Simulation summary

r2SCAN ΔSCF on r2SCAN+rVV10 geometries predicts that a surface Ru atom (bonded to 6 Al and 4 Ru, and to C and Al of the adsorbate; 0.2 Å above the adsorbate-free surface's top heavy atom) beside reacted AlHMe2 (split into C2H6Al (on Ru) and H (on Ru)) on bare RuAl(110) (coverage 1.00 per nm²) (remark: its lab check passed, but had no case like this; other products may be lower) has a Ru 3d5/2 BE shift from the substrate signal of 0.28 eV, an initial-state Ru 3d5/2 chemical shift referenced to the substrate signal of 0.26 eV and a final-state term of ΔE_B(Ru 3d5/2) relative to the substrate peak of 0.02 eV.
r2SCAN+rVV10//rev-vdW-DF2 gives the reaction SiH2I* → SiHI* + H* on Mo/Si-terminated tetragonal MoSi2(110) (remark: not checked against measurements) a reaction energy with each species adsorbed separately of 0.21 eV.
PBEsol gives W_2 cluster on the clean distorted cubic TaN(100) surface (putative global minimum, unreacted with the surface) (remark: the same calculation in r2SCAN+rVV10 missed its lab check; rests on an intact structure that is metastable against reacting with the surface; a soft, vacancy-free slab, unlike the real crystal) a cluster binding energy per atom vs. separated adatoms on the surface (positive = bound) of 1.07 eV, a ΔE for detaching one adatom to infinite separation on the surface of 2.14 eV, an energy per atom above the bulk-metal reference of 3.00 eV and a binding energy per atom relative to free atoms (positive = bound) of 6.15 eV.
PBEsol predicts that Gd-doped wurtzite GaN with Gd on 8.33% of cation sites ((0001) film, -1% epitaxial strain, one Ga44Gd4N48 SQS supercell) (remark: not checked against measurements) has a unit-cell parameter a of 3.207 Å and a unit-cell parameter c of 5.262 Å.